Simulation summary

compound & space group & method & calculated electronic band gap [eV] \\
\hline
Ag$_{2}$Sb$_{2}$MnSe$_{6}$ & C2/c & HSE & 0.00 \\